crystal & space group & case & theory & remark & result \\
\hline
In4Pd5 & #164 & - & the RPA on formation and cohesion (on PBEsol's orbitals) & from fcc In & RPA formation energy -0.55 eV atom⁻¹ \\
double perovskite ScMn2SbO6 & - & transition: Néel & r²SCAN+rVV10 fit to orders, mean field & - & T_N^MF (total-energy mapping) 75 K \\
TlBr2 & I41/a & - & r²SCAN+rVV10 & - & magnetization M 0.0 μB per atom \\
LaGdFeSi2 & C2/m & - & PBE & - & mass density 6.49 g/cc; energy relative to the most stable decomposition products 69 meV/atom; cohesive energy per atom 4.99 eV atom⁻¹; DOS(E_F) 0.67 per eV per atom \\
WNa2O4 & #70 & - & HSE06 & - & theoretical bandgap 5.9 eV \\
LiSrVS4 & I-4 & - & PBE & - & volume per atom 24 Å³ per atom \\
α-CoI2 & P-3m1 & - & r²SCAN+rVV10 & - & volume per atom 31 Å³ per atom \\
Cu3LiS2 & #12 & - & r²SCAN+rVV10 & - & enthalpy of formation -0.5 eV atom⁻¹ \\
InPd2Y2 & #127 & - & r2SCAN & - & magnetization M 0.0 μB per atom \\
CrMn2O4 & #227 & double counting: following, kelvin: 600 & PBEsol+DMFT at 600 K with no U on the anions, paramagnetic & - & charge gap of the paramagnetic DMFT solution 0.8 eV; maximum persistent local magnetic moment along one axis in the paramagnetic state (DMFT) 4.7 Bohr magnetons; maximum root-mean-square z component of the instantaneous local moment in DMFT 4.74 Bohr magnetons \\
La2MnH7 & R-3m & start: HSE06 & G0W0 from HSE06 & - & min. E_g^dir (G0W0, HSE06 start) 2.16 eV; excess of the smallest direct quasiparticle bandgap over the fundamental one in one-shot GW from HSE06 0.19 eV \\
AlZr2Si2 & #127 & - & r2SCAN & - & volume per atom 17 Å³ per atom \\
MnCrIr2O5F3 & P21/c & - & r²SCAN+U & - & K_0 175 GPa \\
V5Al3Co2O20 & #63 & element: Li & r2SCAN & - & average Li insertion potential 3.04 V; interstitial lithium storage capacity 34 mAh/g \\
RuAgO3 & #167 & - & r2SCAN & - & mass density 7.66 g/cc; energy relative to the most stable decomposition products 76 meV/atom; cohesive energy per atom 4.25 eV atom⁻¹ \\
LiLaAu4O8 & I-4 & - & r2SCAN & - & mass density 9.49 g/cc; energy relative to the most stable decomposition products -20 meV/atom; cohesive energy per atom 4.11 eV atom⁻¹ \\
HSI & #4 & - & r²SCAN+rVV10 & - & enthalpy of formation 0.0 eV atom⁻¹ \\
LiBO2 & #33 & gap: HSE06, wavelength: 589, thickness: 500 & r²SCAN with independent particles and HSE06's gap, at 589 nm & - & real part of the refractive index at 589 nm (provided the direct gap exceeds the photon energy) 1.65; birefringence Δn at 589 nm for a photon energy below the direct gap 0.004 \\
Th2NiC2 & I4/mmm & - & r2SCAN & - & mass density 10.39 g/cc; energy relative to the most stable decomposition products -56 meV/atom; cohesive energy per atom 6.82 eV atom⁻¹; DOS(E_F) 0.26 per eV per atom \\
Li2PdTe & Fm-3m & - & r²SCAN+rVV10 & - & mass density 6.35 g/cc; energy relative to the most stable decomposition products 244 meV/atom; cohesive energy per atom 3.19 eV atom⁻¹; DOS(E_F) 0.30 per eV per atom \\
CrDyO3 & #62 & - & PBE & - & enthalpy of formation -2.8 eV atom⁻¹ \\
Bi3Se4Br & #11 & - & r²SCAN+rVV10 & - & mass density 7.19 g/cc; energy relative to the most stable decomposition products 17 meV/atom; cohesive energy per atom 2.99 eV atom⁻¹ \\
SnNaCsTe5 & #140 & - & r2SCAN & - & mass density 5.28 g/cc; energy relative to the most stable decomposition products 1 meV/atom; cohesive energy per atom 2.65 eV atom⁻¹ \\
PbF4 & #125 & - & r²SCAN+rVV10 & - & magnetization M 0.0 μB per atom \\